- Cu7Ag (Fm-3m): phonons alone in r2SCAN, at 300 K electron mean free path λ at 300 K (r2SCAN, with any SOC correction) 34.6 nm, intrinsic (phonon-limited) resistivity ρ at 300 K 2.19 μΩ-cm
- MgSiO$_3$ ilmenite: HSE06 hybrid DFT theoretical band-gap energy 8.1 eV; vs measured: MgSiO3 (enstatite, Pbca): band gap 8.8 eV (300 K, normal-incidence specular reflectance)
- TaGe (P213): r2SCAN meta-GGA shear modulus 99 GPa, elastic modulus (E) 253 GPa
- monoclinic InAsSe (C2/m): HSE06 hybrid DFT theoretical smallest direct band-gap energy E$_g$,dir 0.80 eV
- tetragonal HgZnSn$_2$Sb$_4$ (I-4): r2SCAN+rVV10 total magnetic moment per atom 0.0 μ_B/atom
- orthorhombic Ba$_3$AlAs$_3$ (Cmce): r2SCAN+rVV10 ΔH$_f$ -1.3 eV per atom
- tetragonal LiCuIn$_2$Te$_4$ (I-4): strained cells' stresses (r2SCAN) P-wave modulus M as provided to AMSET 58 GPa
- Al2GeS (I-42d): derived from AMSET without the carriers' screening of phonons (r2SCAN's bands fitted to HSE06's, with spin-orbit coupling), and from the phonons' Boltzmann equation (r2SCAN+rVV10) maximum p-type thermoelectric figure of merit at 900 K (κ$_L$ scaled from 300 K) 0.52
- cubic MgCd$_3$Se$_4$ (P-43m): HSE06 hybrid DFT lattice thermal conductivity along the a axis at 300 K from the Boltzmann transport equation with HSE06 6.32 W/m-K, BTE-calculated LTC along the b axis at 300 K using HSE06 6.32 W/m-K, lattice part of the thermal conductivity parallel to c at 300 K (Boltzmann transport theory, HSE06 hybrid DFT) 6.32 W/m-K, HSE06 BTE mean free path Λ$_{50}$ at 50% thermal conductivity accumulation at 300 K 149.4 nm, mean phonon thermal conductivity κ$_{ph}$ at 300 K for isotopically pure material (Boltzmann transport, HSE06) 6.43 W/m-K, relative contribution of four-phonon processes to the scattering of heat-carrying modes at 300 K, from the Boltzmann transport equation with HSE06 21.0 %
- CdSiAsP (I212121): TASK theoretical TASK lowest direct band gap minus fundamental band gap 0.03 eV
- BaAu2SnS4 (C2221), (001) surface: r2SCAN+rVV10 surface energy γ 0.5 J/m^2
- HfRhPd4 (Cmmm): r2SCAN meta-GGA theoretical density 12.74 g/cm³, energy relative to the most stable decomposition products 23 meV/atom, cohesive energy (E$_{coh}$) 5.29 eV per atom, electronic DOS g(E$_F$) 0.62 per eV per atom
- orthorhombic InS, (101) surface: r2SCAN+rVV10 E$_{vac}$ − E$_{VBM}$ 5.5 eV
- orthorhombic BiMn$_2$O$_2$(PO$_4$) (Pnma): r2SCAN+U mean atomic volume 13 Å³ per atom
- monoclinic KCu$_3$Te$_2$ (C2/m), (111) surface: r2SCAN+rVV10 surface energy γ 0.4 J/m^2
- trigonal Sb$_3$Te$_2$ (P-3m1): r2SCAN meta-GGA ΔH$_f$ -0.1 eV per atom
- orthorhombic Sc$_4$PtGa$_3$ (Pmm2): r2SCAN meta-GGA ΔH$_f$ -0.8 eV per atom
- C-type Sc$_2$O$_3$: HSE06 hybrid DFT phonon thermal conductivity in the direction of highest conductivity at 300 K from HSE06 Boltzmann transport calculations 14.25 W/m-K, Δκ$_L$/κ$_L$ from natural to isotopically pure composition (HSE06, 300 K) 0.26 %
- hexagonal antiperovskite Ba$_3$SbN: r2SCAN+rVV10 bulk modulus K 31 GPa
- tetragonal Co$_8$Ge (I4/mmm): r2SCAN meta-GGA theoretical density 9.00 g/cm³, energy relative to the most stable decomposition products 48 meV/atom, cohesive energy (E$_{coh}$) 4.61 eV per atom, electronic DOS g(E$_F$) 0.63 per eV per atom
- HgCd4Te5 (R3m): r2SCAN+rVV10 shear modulus 14 GPa, elastic modulus (E) 37 GPa
- VSb3O7 (P-1), (010) surface: r2SCAN+rVV10 surface energy γ 0.5 J/m^2
- orthorhombic SmAuGa (Pnma), (210) surface: r2SCAN meta-GGA (remark: perhaps lowered by a distortion) surface energy γ 1.1 J/m^2
- CaAl2Si2-type BaMg$_2$As$_2$ (P-3m1): r2SCAN meta-GGA shear modulus 37 GPa, elastic modulus (E) 88 GPa